Calculated properties

- zinc-blende GaAs (space group F-43m), Sn on As's site, charge 0, spin 1/2, about C1 symmetry, nucleus: As with 4 Ga at 2.45 to 2.47 Å, 3.99 Å from the atom with the most spin: HSE06 (remark: probably depends on the cell's size; sensitive to the k-mesh; the isotropic part lacks core polarization; in a test radical the isotropic part was over 25% off the all-electron value) principal ⁷⁵As hyperfine value (smallest in size) -1.19 MHz, principal ⁷⁵As hyperfine value (middle in size) -2.09 MHz, principal ⁷⁵As hyperfine value (largest in size) 51.5 MHz